hexagonal NbMoC2 in P-6
functional: r²SCAN+D3(BJ)-ATM
ΔE vs. P-62m order: 0.588 meV/atom